First-principles data

- AuHf2 (I4/mmm), substitutional Zr on the Hf site, 1-in-18 doping, with -0.75% equibiaxial strain parallel to (001): PW91 mean density of states in a window of roughly ±0.4 eV centred on EF 0.497 states/eV per atom
- VHf2AlO8 (I-4), neutral Hf monovacancy (site 1 of 2), 24-atom supercell, referenced to the pure elements: vdW-DF-cx (remark: doubtful: it includes the strain energy of another functional's geometry) E_f 16.18 eV
- ordered Sn0.2Ge0.8Se0.2Te0.8 (Cm), neutral Sn-on-Ge antisite defect (site 1 of 4), 30-atom supercell, referenced to the pure elements: LDA (remark: doubtful: it includes the strain energy of another functional's geometry) E_f -0.37 eV
- 1T-titanium ditelluride (P-3m1), biaxially strained by -1.6% in the (0001) plane: rev-vdW-DF2 lattice parameter a 3.693 Å, c-axis length 6.591 Å [experimental value: unstrained TiTe2 (octahedral coordination, P-3m1): a = 3.766, c = 6.491 Å]
- MoTa (Cmmm), substitutional Fe on the Mo site, with 25% iron: PBE lattice parameter a 3.207 Å, unit cell dimension b 4.627 Å, c-axis length 4.424 Å, average of the 8 shortest interatomic distances from the doping site 2.773 Å, per-atom volume change ΔV/V0 -2.980 %
- Pb6S5Se(10-10) surface (P-3m1), t_film = 11.1 Å: PET-OMAD-S (machine-learned potential) specific surface energy 0.47 J/m2
- NiFeS4(1 1 0) surface (P2/m), t_film = 8.1 Å: LDA (remark: doubtful) workfunction 5.01 eV
- SrAl2Si2, (11-20) film, about 8 Å thick (on the ordered crystal's own axes), with Ca for the outermost Sr: PBE VBM depth below vacuum 4.14 eV